Zr4CoCu3 (Pmm2, No. 25), Zr_Co⁰, 32-site supercell; DFT-r2SCAN; average outward relaxation of the first-neighbor shell around the defect: 0.192 Å; maximum host-atom displacement: 0.294 Å
Nb10Ge7 (P-31m, No. 162); DFT-HSE06; DOS near EF (about ±0.4 eV): 0.417 states/eV per atom
Ga2Se2Te (I4_1md, No. 109); DD-RSH-CAM; theoretical largest spacing between adjacent energy levels near the Fermi level: 2.946 eV; theoretical highest occupied to lowest unoccupied eigenvalue gap: 2.946 eV
URu2Si2 (C2/m, No. 12), Zr_U, 1 of 6 replaced; MACE-MPA-0 (machine-learned potential); energy of substitution: -0.50 eV
(100) CsRbSb2S4 surface (C2, No. 5), 15.8 Å slab; DFT-PBEsol; γ_surf: 0.16 J m⁻²
LaZn3N3 (P63/mmc); DFT-HSE06; theoretical largest spacing between adjacent energy levels near the Fermi level: 1.926 eV; theoretical highest occupied to lowest unoccupied eigenvalue gap: 1.926 eV
ScCuGa2 (Cmcm), Au substituting for Cu, 1 in 8; DFT-PBEsol; DOS near EF (about ±0.4 eV): 0.397 states/eV per atom
Zr4GaSnN2 (P-6m2, No. 187), Ga_Zr⁰ (site 1 of 2), 32-atom supercell, referenced to the pure elements; optB88-vdW (remark: doubtful: it includes the strain energy of another functional's geometry); energy of formation: 3.45 eV
Cd4ZnSTe4 (Imm2), (100) surface, 4.4 Å film; DFT-PBEsol; E_vac − E_CBM: 3.69 eV
YIrZn (P31m), Cu substituting for Zn, 1 in 9; DFT-HSE06; DOS near EF (about ±0.4 eV): 0.338 states/eV per atom
SrTa4O11 (P6322), Cd substituting for Ta (site 2 of 2), 1 in 8; MACE-MPA-0 (machine-learned potential); energy of substitution: 10.52 eV
IrPt4Pd3 (C2/m, No. 12), Au_Pd (next to 4 Pd and 8 Pt), 1 of 12 replaced; DFT-HSE06; DOS near EF (about ±0.4 eV): 1.016 states/eV per atom
MgGa2HfO6 (R3, No. 146); DFT-r2SCAN; ΔHf: -2.78 eV atom⁻¹
IrNiSe4 (C2/m), sheet, 3 layers; DFT (LDA); theoretical electronic band gap: 0.00 eV
(100) BaCrO4 surface (Cmcm, No. 63), 7.7 Å slab; DFT-PBEsol; ionization potential: 7.16 eV
WPd4 (I4/m, No. 87); MS-B86bl; reflectance at 589 nm: 66.50 %; refractive index n (λ = 589 nm): 5.186; imaginary refractive index (589 nm): 4.864; refractive index n (λ = 193 nm): 0.918; imaginary refractive index (193 nm): 2.029
BaSr2Bi2 (P-3m1, No. 164); DFT (LDA); me*: 0.38 m₀
Pd4Au5, thin film exposing the (001) face, ~12 Å thick ({100} of the parent cubic lattice), outermost Au replaced by Zn; DFT-PBEsol; average distance from each atom to its closest neighbor: 2.725 Å; vertical distance between the top and bottom atoms: 9.842 Å; nearest-neighbor distance between a substituted site and the rest of the film: 2.659 Å
Ca2AuCu3Ge4 (P-4m2); DFT-r2SCAN; DOS near EF (about ±0.4 eV): 0.359 states/eV per atom
(100) NiTi martensite surface, 11.3 Å slab; DFT-PBEsol; DOS near EF (about ±0.2 eV): 0.918 states/eV per atom
Nb3Ge2 (P4/mbm, No. 127); PET-OMat-S (machine-learned potential); lowest Γ-point phonon frequency excluding acoustic modes (imaginary reported as negative): 74.91 1/cm
Mg2Sc6O (Fm-3m), (111) surface, 20.8 Å film; DFT-PBEsol; DOS near EF (about ±0.2 eV): 1.098 states/eV per atom
MnCo2 (Cmcm); MEAM (force field) (remark: without LO-TO splitting); highest optical phonon frequency at Γ: 262 1/cm
Ca2Zn4AlGe3 (P-4m2, No. 115), Al_i⁰, 40-atom supercell, referenced to the pure elements; r2SCAN+SOC (remark: doubtful: it includes the strain energy of another functional's geometry); energy of formation: 2.97 eV
(100) CaBe2Ge2-type ThCo2P2 surface, 4.0 Å slab; DFT-PBEsol; total magnetic moment per atom: 0.00 Bohr magnetons per atom
Lu2Ge2O7 (C2/m, No. 12), Vac_Ge⁰, 33-atom supercell, referenced to the pure elements; r2SCAN-L (remark: doubtful: it includes the strain energy of another functional's geometry); energy of formation: 11.22 eV
RaRhF6 (R-3m), (11-20) surface, 3.8 Å film; DFT-PBEsol; ionization potential: 6.53 eV
AgCoCl3, Vac_Cl⁰ (site 1 of 3) in a sheet, 20-site supercell; r2SCAN+rVV10 (remark: not the ground state); net magnetic moment of the simulation cell (spin only): 11 Bohr magnetons; maximum local spin moment: 2.552 Bohr magnetons
TiVWMn (F-43m, No. 216), Li_Mn, 1 of 8 replaced; DFT-HSE06; DOS near EF (about ±0.4 eV): 0.975 states/eV per atom
(001) TaNb2O6 surface (P4_2/mnm, No. 136), 17.5 Å slab; r2SCAN+D3(BJ); DOS near EF (about ±0.2 eV): 0.335 states/eV per atom
BaCaZn2Ga2 (P-3m1, No. 164), Vac_Ba⁰, 24-atom supercell, referenced to the pure elements; LDA+SOC; energy of formation: 2.99 eV
Cd2SSe (Pmmn), (100) surface, 7.8 Å film; DFT (LDA); ionization potential: 5.41 eV